First-principles data

crystal	symmetry	system	theory	result
bismuth vanadium selenide BiVSe4	Cmmm	with the lattice vectors of BiNbSe4	revPBE	density of states within about 0.2 eV of the Fermi level 0.741 states/eV per atom; spin polarisation near the Fermi level 49.68 %; largest spin moment on one atom 1.084 μB
lead germanide PbGe9	Imm2	-4.5% uniaxial deformation along [100]	GFN1-xTB (tight binding)	density of states within about 0.2 eV of the Fermi level 0.090 states/eV per atom; energy relative to the unstrained cell 13.20 meV/atom; uniaxial stress, positive in tension -3.615 GPa
Ga4Sb3As	P3m1	-	DFT (PBE)	density of states within about 0.2 eV of the Fermi level 0.037 states/eV per atom
bismuth ruthenium oxide BiRuO3	P4mm	under 10 GPa pressure	rev-vdW-DF2	density of states within about 0.2 eV of the Fermi level 0.535 states/eV per atom